When Au4SeS [R-3m] is calculated with HSE06 hybrid DFT, the DOS near EF (about ±0.4 eV) is 0.421 states/eV per atom.
When UCd2O5 [C2/c] (+2% (001) biaxial strain) is calculated with HISS+SOC, the theoretical direct band gap is 4.457 eV and the reciprocal of the direction-averaged inverse hole effective mass is 2.365 m_0.
When SiSb3 [R-3m] is calculated with HSE06 hybrid DFT, the theoretical bandgap is 0.00 eV.
We ran HSE06 hybrid DFT on Sr3Ga2S6 [I4/mmm] and found that its theoretical bandgap is 0.00 eV.